Calculated properties

compound & system & functional & remark & O 1s binding energy relative to the average for oxygen in the defect-free film [eV] \\
\hline
a-InGaZnO₄ (cooling rate 270 K/ps) & O atom (neighbours Ga at 1.86 Å (which has 4 O), In at 2.16 Å (5 O), Zn at 2.18 Å (4 O), In at 2.18 Å (4 O); 2.62 Å from the defect) at an O vacancy holding one H (charge +1; as H on metal; the missing O was bonded to 2 In and 1 Zn; nearest metals Zn at 1.9 Å, In at 2.1 Å, In at 2.3 Å, Ga at 3.2 Å and Ga at 3.3 Å) & HSE06 ΔSCF on r2SCAN geometries & not checked against measurements; a learned potential made the glass; without the cell's charged background, about 0.2 eV higher per unit of positive charge & 0.38 \\